{"compound": "diamond cubic elemental silicon", "space_group": "Fd-3m", "system": "V_Si-As_Si pair, spin-polarized, total moment 1 μB at charge state 0 and 0 μB at charge state -1", "method": "hybrid DFT (HSE06)", "remark": "the spin is unsure", "configuration coordinate displacement ΔQ for the 0/-1 transition [amu^½ Å]": 4.30, "largest atomic displacement between the 0 and -1 charge states [Å]": 0.43}